## MgIn2 in Cmmm
optB88-vdW results
density of electronic states g(E) within roughly 0.2 eV on either side of the Fermi level: 0.415 states/eV per atom

## Hf2 Se4 Te2 Zr1 in #156
mBEEF results
density of electronic states g(E) within roughly 0.2 eV on either side of the Fermi level: 0.147 states/eV per atom